Simulation summary

Task: estimate the PBEsol on r²SCAN+rVV10 geometries result for anatase (TiO2)_8 containing 1 substitutional Te at Ti positions (stress-free, space group Cm, the ideal anatase cell's axes a ≤ b) (remark: not checked against measurements).
Answer: mean Born effective charge of O along a -3.24 e, mean Born effective charge of O along b -3.11 e and mean Born effective charge of O along c -2.84 e